an N dangling bond (backed by two Ga and one Al) with O in place of the N near the interface of Si3N4 on the polar faces of Al0.25Ga0.75N, 1.1 Å into the Al0.25Ga0.75N from interface 2, the N face, (000-1), of Al0.25Ga0.75N against Si3N4 by HISS (remark: one site in one model; not checked against measurements) → passivation reaction energy (negative if exothermic) exchanging atoms with O2 molecules and N2 molecules (Fermi level at mid-gap of Al0.25Ga0.75N) -4.46 eV
an N dangling bond (backed by two Si) with O in place of the N near the interface of SiO2 on Si3N4, 0.4 Å into the amorphous Si3N4 from interface 1 by r2SCAN (remark: one site in one model; not checked against measurements) → passivation reaction energy (negative if exothermic) exchanging atoms with O2 molecules and N2 molecules (Fermi level at mid-gap of amorphous Si3N4) -3.61 eV